Simulation summary

TaNi$_{3}$ (space group Pm$\bar{3}$n), substitutional iron on the nickel site, 1 out of 24 / r²SCAN+rVV10 / ΔE$_{sub}$: 0.45 eV
Nb$_{2}$CoAl$_{3}$ (space group P6$_{3}$/mmc), (10$\bar{1}$0) slab, 4.4-Å-thick slab / hybrid DFT (HSE06) / vacuum work function: 4.12 eV
RbBrCl$_{2}$ (space group P6$_{3}$/mmc), neutral missing rubidium atom, 32-atom supercell, referenced to the pure elements / DFT (PBEsol) / energy of formation: 4.77 eV
Sc$_{6}$ZnAl$_{5}$ (space group Cmmm), (010) slab, 7.1-Å-thick slab / r²SCAN+D3(BJ) / vacuum work function: 4.12 eV
SnGe$_{5}$Si$_{8}$ (space group R3m), neutral hydrogen in an interstitial position, 42-atom supercell, referenced to the pure elements / DFT (PBEsol) / energy of formation: 1.05 eV
Zr4TiNbN6 (space group P3m1), neutral N vacancy (site 6 of 6), 48-atom cell, from the pure elements / DFT (r2SCAN) / energy of formation: 3.45 eV
D022 VPd$_{3}$, substitutional tantalum on the vanadium site, 1 out of 8 / DFT (r2SCAN) / mean density of states in a window of roughly ±0.4 eV centred on E$_{F}$: 0.811 states/eV per atom / electron spin polarization in an energy window around E$_{F}$: 35.32 % / maximum site-projected spin moment: 1.579 μB
BaBe2ZnB2O6F2 (space group P-3), N substituting for O, 5.56% N / DFT (PBEsol) / calculated maximum bandgap in the neighbourhood of the Fermi energy: 3.739 eV / calculated electronic gap between occupied and empty levels: 0.717 eV
SrSiAs$_{2}$O$_{8}$, slab model of the (100) surface, thickness ≈ 12 Å, indices referred to the ordered cell / DFT (PBEsol) / vacuum work function: 7.28 eV
LaCu$_{2}$P$_{2}$, slab model of the (10$\bar{1}$1) surface, ≈12-Å-thick layer with the outermost La substituted by Hf, indices in the ordered crystal's lattice basis / DFT (PBEsol) / vacuum work function: 4.97 eV
RaTe (space group Fm-3m) / hybrid DFT (HSE06) / calculated lowest direct band-gap energy E$_{dir}$: 2.834 eV
skutterudite iridium triphosphide (space group Im$\bar{3}$), substitutional tin on the phosphorus site, 1 out of 24 / DFT (LDA) / calculated electronic gap between occupied and empty levels: 0.000 eV
ZrSSe (space group P2/m), neutral missing sulfur atom, 24-atom supercell, referenced to the pure elements / DFT (LDA) (remark: doubtful: it includes the strain energy of another functional's geometry) / energy of formation: 3.20 eV
Hf$_{3}$TiS$_{4}$Se$_{4}$ (space group Pm) / rVV10 (remark: doubtful: the gap is so narrow that the bands may be inverted) / electron band mass: 0.63 m_e
Sc$_{7}$NiI$_{12}$ (space group R$\bar{3}$) / DFT (r2SCAN) / maximum site-projected spin moment: 0.577 μB
GaAl$_{4}$PAs$_{4}$ (space group Cm), (010) slab, 8.0-Å-thick slab / DFT (LDA) / electron affinity χ: 4.40 eV
rock-salt cadmium sulphide (space group Fm$\bar{3}$m) / OFR2 / calculated maximum bandgap in the neighbourhood of the Fermi energy: 0.405 eV / calculated electronic gap between occupied and empty levels: 0.405 eV [lab value: CdS (P63mc): band gap = 2.42 eV (bulk)]
LaNiCu$_{2}$ (space group P$\bar{1}$) / DFT (r2SCAN) / unit cell dimension a: 4.816 angstrom / unit-cell edge length b: 5.233 angstrom / unit-cell parameter c: 6.554 angstrom / theoretical density: 7.910 g/cm3 / average nearest-neighbor distance ⟨d$_{NN}$⟩: 2.572 angstrom / minimum nearest-neighbour distance: 2.398 angstrom
Ca$_{2}$BiF (space group P2$_{1}$/c), (001) slab, 3.4-Å-thick slab / PET-MAD-S 1.6+D3(BJ) (machine-learned potential) / surface energy σ: 0.57 J m-2
Sc$_{3}$As$_{2}$S (space group Immm), (010) slab, 8.0-Å-thick slab / DFT (PBEsol) / vacuum work function: 3.59 eV
vanadium aluminum carbide MAX phase (space group P6$_{3}$/mmc), substitutional tungsten on the vanadium site, 1 out of 16 / OFR2 / mean density of states in a window of roughly ±0.4 eV centred on E$_{F}$: 0.549 states/eV per atom
Sb$_{3}$AsSe$_{6}$ (space group P2$_{1}$/m) / PET-OMat-S+D3(BJ) (machine-learned potential) / lowest q = 0 optical phonon frequency ν$_{opt}$ (minus sign if imaginary): 18.15 1/cm
Ca$_{2}$VIr$_{3}$ (space group P6$_{3}$/mmc), (10$\bar{1}$0) slab, 14.2-Å-thick slab / vdW-DF-cx / mean density of states in a window of roughly ±0.2 eV centred on E$_{F}$: 0.680 states/eV per atom
InSb$_{2}$O$_{4}$Br (space group P4/mmm), substitutional iodine on the bromine site, 1 out of 4 / DFT (PBEsol) / ΔE$_{sub}$: 0.57 eV
4H-silicon carbide, substitutional zinc on the silicon site (site 2 of 2), 1 out of 16 / DFT (r2SCAN) / ΔE$_{sub}$: 4.34 eV
SrPdAu$_{4}$ (space group P$\bar{6}$m2), neutral palladium on the gold site (8-fold site), supercell size: 36 atoms / vdW-DF3-opt2 (remark: doubtful) / mean density of states in a window of roughly ±0.4 eV centred on E$_{F}$: 0.250 states/eV per atom
CaLaSe$_{2}$ (space group I4$_{1}$/amd), (001) slab, 14.8-Å-thick slab / DFT (r2SCAN) / average nearest-neighbor distance ⟨d$_{NN}$⟩: 2.943 angstrom / distance between the top and bottom atomic planes of the slab: 12.35 angstrom / minimum nearest-neighbour distance: 2.831 angstrom
PdCu$_{2}$Sn$_{2}$ (space group P$\bar{6}$m2), (11$\bar{2}$0) slab, 4.4-Å-thick slab / DFT (r2SCAN) / mean density of states in a window of roughly ±0.2 eV centred on E$_{F}$: 0.383 states/eV per atom
SiGe$_{3}$S$_{4}$Se$_{4}$ (space group P1) / HSE06+D3 / calculated energy gap: 3.21 eV
Co$_{7}$Al$_{11}$Ge (space group P1), close dopant pair / DFT (r2SCAN) / unit cell dimension a: 7.371 angstrom / unit-cell edge length b: 8.239 angstrom / unit-cell parameter c: 8.709 angstrom / shortest Ge···Ge pair distance d$_{min}$: 2.824 angstrom
YbHg (space group Pm$\bar{3}$m) / DFT (r2SCAN) / calculated energy gap: 0.00 eV
tetragonal perovskite cesium strontium chloride / PET-OMat-S+D3(BJ) (machine-learned potential) / elastic stiffness coefficient c$_{44}$: 7.03 GPa / Poisson's ratio (Hill): 0.310 / isotropic aggregate V$_{P}$: 3.323 km/s / v$_{t}$ (polycrystal): 1.744 km/s / Debye temperature from elastic wave velocities: 177.2 K